Calculated properties

* diamond-cubic Ge (Fd-3m, no. 227), Ga_{Ge}-Li_{i}, at the measured lattice, charge 0, C3v symmetry, local vibrational mode: the 2nd highest of 2, 2-fold degenerate: DFT (r2SCAN) isotope shift of the harmonic wavenumber (⁶Li in place of ⁷Li at the defect's Li) 23.9 cm-1